First-principles data

| Compound | Symmetry | Case | Theory | Formation energy [eV] |
|---|---|---|---|---|
| Br6 Ge1 Tl1 Y1 | P312 | Br<sub>i</sub><sup>0</sup> center, 27-atom cell, from the pure elements | MACE-MPA-0 (machine-learned potential) | -0.4 |
| As2 Ga1 In3 N2 | Cmm2 | V<sub>N</sub><sup>0</sup> center, 32-atom cell, from the pure elements | r2SCAN | 0.4 |
| Al2 As5 Ga4 P1 | P1 | H<sub>i</sub><sup>0</sup> center, 24-atom cell, from the pure elements | PET-OMat-S (machine-learned potential) | 1.2 |
| Al8 Co1 Sc2 | P4/mmm | C<sub>i</sub><sup>0</sup> center, 33-atom cell, from the pure elements | MACE-MPA-0 (machine-learned potential) | 0.4 |